Calculated properties

gas-phase reaction P(SiH3)Cl2 → PCl2 + SiH3 / PBE0-D3(BJ) / P-Si distance to the leaving ligand in the reactant: 2.280 Å / total Wiberg-Mayer bond order to the leaving ligand: 0.95 / relaxed force constant of the bond that breaks: 175 N/m / Bader charge on the leaving ligand in the reactant: 0.60 e / electronic dissociation energy to unrelaxed fragments: 255 kJ/mol